Calculated properties

Compound, System, Theory, Remark, E_ads of the molecule (negative = bound) [eV]
bare Ru(0001), "trimethoxy(propyl)silane adsorbed, 1.01 nm² cell", optB88-vdW//r2SCAN+rVV10, not checked against measurements, -1.58